monoclinic zirconium(IV) oxide [No. 14], nearest-neighbor Sr_{Zr}–Ge_{Zr} pair, charge -1, spin 1/2, about C1 symmetry, nucleus: O with 3 Zr at 2.06 to 2.14 Å, 2.71 Å from the atom with the most spin
functional: HSE
remark: this charge is never the stable one
principal ¹⁷O hyperfine value (smallest in size): -1.16 MHz
principal ¹⁷O hyperfine value (middle in size): -1.29 MHz
principal ¹⁷O hyperfine value (largest in size): -10.6 MHz
core-polarization part of the isotropic ¹⁷O hyperfine coupling: 2.43 MHz

α-quartz SiO2 [P3221], Hf on Si's site next to interstitial Cu, charge +2, spin 1/2, about C1 symmetry, nucleus: O with 2 Si at 1.68 Å and 1 Cu at 1.92 Å, 1.92 Å from the atom with the most spin
functional: HSE
principal ¹⁷O hyperfine value (smallest in size): -21.3 MHz
principal ¹⁷O hyperfine value (middle in size): -21.4 MHz
principal ¹⁷O hyperfine value (largest in size): -49.2 MHz
core-polarization part of the isotropic ¹⁷O hyperfine coupling: 6.36 MHz